Calculated properties

Crystal & Space group & System & Theory & Remark & Result \\
\hline
isolated system of one neutral calcium atom and one neutral lutetium atom & - & lowest-energy electronic solution found, vs. two non-interacting atoms & scalar-relativistic LDA & not checked against measurements & pair interaction energy at an interatomic distance of 0.3 Å 8130.1 eV; pair interaction energy at an interatomic distance of 0.35 Å 5409.9 eV; pair interaction energy at an interatomic distance of 0.4 Å 3713.9 eV; pair interaction energy at an interatomic distance of 0.45 Å 2587.9 eV; pair interaction energy at an interatomic distance of 0.5 Å 1840.9 eV; pair interaction energy at an interatomic distance of 0.6 Å 1001.2 eV \\
[La(H₂O)₉]³⁺ dissolved in water & - & tricapped trigonal prismatic, singlet & ωB97M-V/SMD//B3LYP-D4 with no outer waters & - & q_IAO(La) 1.75 e; average H2O ligand charge (IAO) 0.14 e; IAO partial charge of the most positively charged hydrogen atom 0.426 e \\
WOCl₃ + HCl abstraction channel of the gas-phase H + WOCl₄ reaction & - & - & r2SCAN-D4//ωB97X-D3(BJ) & the same calculation in ωB97M-V missed its lab check on transition metals' reaction enthalpies; strong spin-orbit coupling is left out & ΔHr(T = 298 K) -119.7 kJ/mol \\
HF adsorbed on fluorinated MgO(111), with 13.1 bridging F per nm² & - & coverage 1.09 × 10¹⁴ cm⁻², molecular state & RPBE-D3//r2SCAN+rVV10 & not checked against measurements & E_ads (negative for stable adsorption) -0.15 eV \\
amorphous-phase Ga₂O₃ & - & O atom (bonded to 3 Ga at 1.87 to 1.91 Å), sample 3, generated by quenching, no defect introduced & r2SCAN with semicore states & such values missed their lab check; a learned potential made the glass & C_Q (e²qQ/h) of ¹⁷O 5.91 MHz \\
amorphous InGaZnO4 of low density (5.24 g/cm³) & - & Ga atom (with a share of the trapped electrons; neighbours O at 1.91, 1.92 and 1.92 Å; nearest metal Zn at 2.51 Å; 1.6 Å from the defect) at an O vacancy (charge 0; the missing O was bonded to 1 Ga and 3 Zn; nearest metals Ga at 1.6 Å, Zn at 1.7 Å, Zn at 2.5 Å, Zn at 2.6 Å and Zn at 3.7 Å) & LAK on r2SCAN geometries & such values missed their lab check; a learned potential made the glass & ⁷¹Ga C_Q -25.7 MHz; asymmetry ηQ of the quadrupole coupling tensor 0.56 \\
wurtzite AlN & P63mc & Ta on Al's site, neutral, 2 unpaired electrons & DFT (PBEsol) & - & Ta–N distance to the 3 nearest N neighbors 2.02 Å; Ta–N bond-stretching force constant (3 nearest N neighbours) 15.6 eV/Å²; 4th shortest Ta–N interatomic distance 2.20 Å; spring constant along the line from tantalum to the 4th closest nitrogen atom 6.9 eV/Å² \\
amorphous MgAl2O4 & - & reaction Mg-O + H2O → Mg-OH + H-O of one molecule with one Mg-O bond, at one 2.2 Å bond picked as typical, with the attacked Mg bonded to 5 O, and the leaving O to 2 Al and 2 Mg at angles of 90°, 95° and 106° to the bond, in the product & r2SCAN+rVV10 & a learned potential made the glass; other bonds change too & Mg–O distance (attacked atom to leaving atom) 3.21 Å; internuclear distance r between the attacked magnesium and the oxygen of the attacking molecule 2.13 Å; distance of the transferred hydrogen atom from the molecule's oxygen atom 3.70 Å; leaving O–transferred H separation 0.98 Å \\
CHI⁻ formation by electron attachment to gas-phase CHClI with loss of a neutral chlorine atom & - & - & PBE0-D3(BJ)//ωB97X-D3(BJ) & not checked against measurements & thermodynamic threshold energy at 0 K 2.14 eV \\
the reaction CH3O* → CH3* + O* on Mo(111) & - & - & harmonic transition-state theory on rev-vdW-DF2 & this method missed its lab check on barriers & log₁₀ of the forward rate constant kf (s⁻¹) at 200 °C 0.7; log₁₀ of the forward rate constant kf (s⁻¹) at 300 °C 2.8; log₁₀ of the forward rate constant kf (s⁻¹) at 400 °C 4.3; log10 of the site-normalized backward rate constant in s⁻¹ at unit coverages, 300 °C -6.7 \\
BH₃ on an initially clean (100) surface of TiN & - & coverage 0.86 × 10¹⁴ cm⁻², molecular state & vdW-DF2 & the same calculation in r2SCAN+rVV10 missed its lab check; counts from the monomer, though the vapour can be largely dimers & E_ads (negative for stable adsorption) -1.75 eV \\
a C dangling bond (backed by three Si, a C adatom on the hollow site) near the interface of SiO2 on the polar faces of 4H-SiC (model 4) & - & 0.4 Å into the amorphous SiO2 from interface 1, the Si face, (0001), of 4H-SiC against SiO2, Fermi level at the VBM of 4H-SiC, against H2 molecules & hybrid DFT (HSE06) & one site in one model; not checked against measurements & formation energy relative to the H-passivated site (q = +1) 2.22 eV; formation energy relative to the H-passivated site (q = 0) 2.39 eV; formation energy relative to the H-passivated site (q = -1) 4.48 eV \\